| Formula | Symmetry | System | observed | Method | Result |
|---|---|---|---|---|---|
| tetragonal CaLa2SnC | No. 123 | - | - | HSE06 | calculated E_gap 0.00 eV |
| RbMgCl3 | Pm-3m | - | - | HSEsol+SOC | calculated E_gap 5.58 eV |
| cubic LiScNiSi | No. 216 | +1.2% biaxial strain in the (001) plane | - | HSE06 | crystallographic density Dx 4.334 g/cm3; average distance from each atom to its closest neighbor 2.584 angstrom; shortest center-to-vertex distance in the Si coordination polyhedron 2.584 angstrom; maximum first-shell Si–neighbour separation r_max 2.584 angstrom; ε⊥ (normal to the (001) plane) -0.853 % |
| stannite-type copper cadmium tin selenide | - | +1.5% uniaxial strain along [001] | unstrained Cu2CdSnSe4 (stannite, I-42m): band gap 0.94 eV (300 K, direct, average or recommended value) | HSEsol | calculated direct band gap 0.674 eV; strain energy 0.695 meV atom⁻¹; axial stress under uniaxial loading (tensile positive) 0.633 GPa |